LDA on r2SCAN+rVV10 geometries gives an MFM capacitor at V = 0 (film: Pca21 Hf0.5Zr0.5O2 (001), both electrodes: Mo (110)) (8 cation planes thick, ordered alloy, bcc Mo strained to fit the film, single domain, polarization counted from cubic fluorite, with Ge in place of all the outermost cations at its top interface) (remark: not checked against measurements; an interface reacted; such voltages were far off in lab checks, mostly with the wrong sign) a V_built-in (top-electrode minus bottom-electrode electron barrier, zero electric displacement) of 0.50 V.